Calculated properties

* HfSn3S6Se2 (space group P3m1), neutral antisite S on the Sn sublattice (S_Sn) (site 3 of 3), 36-atom supercell, referenced to the pure elements: r2SCAN+D3(BJ) formation energy 3.4 eV
* Ti4Al3 (space group Cmmm), neutral Ti vacancy (15-fold site), 28-atom cell, Al-rich: r2SCAN+rVV10 (remark: doubtful: it includes the strain energy of another functional's geometry) formation energy 3.1 eV
* YNiZn11 (space group P-1), neutral Zn vacancy defect (v_Zn) (next to 10 Zn), 26-atom supercell, referenced to the pure elements: DFT-PBEsol formation energy 0.8 eV
* Ba3Ga5 (space group P63/mmc), neutral Ga vacancy defect (v_Ga) (4-fold site), 32-atom cell, Ga-rich growth conditions: DFT-r2SCAN formation energy 1.6 eV
* Rh2PtCuAl8 (space group C222), neutral antisite Cu on the Pt sublattice (Cu_Pt), 48-atom supercell, referenced to the pure elements: DFT-r2SCAN formation energy 1.6 eV
* Sn3Ge5Se2Te6 (space group Cm), neutral antisite Se on the Sn sublattice (Se_Sn) (site 1 of 3), 48-atom supercell, referenced to the pure elements: DFT-HSE06 (remark: doubtful: it includes the strain energy of another functional's geometry) formation energy 1.6 eV
* Ga2Al2P3As (space group P1), neutral antisite P on the As sublattice (P_As) (next to 2 Al and 2 Ga), 32-atom supercell, referenced to the pure elements: DFT-PBEsol formation energy -0.3 eV
* GdZnAsO (space group P4/nmm), neutral antisite As on the Gd sublattice (As_Gd), 32-atom supercell, referenced to the pure elements: SevenNet-0 (machine-learned potential) formation energy 6.2 eV
* Ti5FeN6 (space group C2/m), neutral antisite Fe on the Ti sublattice (Fe_Ti) (site 3 of 3), 36-atom supercell, referenced to the pure elements: r2SCAN+rVV10 (remark: not the ground state) formation energy 3.9 eV
* ordered AlP0.2Sb0.8 (space group I-4), neutral Al vacancy defect (v_Al) (next to 1 P and 3 Sb), 40-atom supercell, referenced to the pure elements: DFT-HSE06 (remark: doubtful: it includes the strain energy of another functional's geometry) formation energy 3.7 eV
* NbV5Mo2 (space group I4/mmm), neutral vanadium vacancy defect (Va_V) (next to 8 V), 32-atom supercell, referenced to the pure elements: DFT-r2SCAN formation energy 3.1 eV
* BaP2O4H4 (space group Ccce), neutral interstitial H (H_i), 44-atom supercell, referenced to the pure elements: r2SCAN+D3(BJ) formation energy 2.7 eV